compound, symmetry, case, theory, result
PbCuLa, P63mc, (10-12) face, PET-MAD, "E_ads(N2, molecular) (MLIP energies and geometries) -1.03 eV"
Ir3LaB2, P6/mmm, (10-11) face, PET-MAD, "E_ads(N2, molecular) (MLIP energies and geometries) -1.01 eV; E_ads(dissociated N2, adjacent fragments, MLIP//MLIP) -1.72 eV"
Mo2BC, Cmcm, (010) surface, PET-MAD, "E_ads(N2, molecular) (MLIP energies and geometries) -0.47 eV"
Os3Zr2LiSi3, Amm2, (131) face, PET-MAD, "E_ads(N2, molecular) (MLIP energies and geometries) -1.23 eV"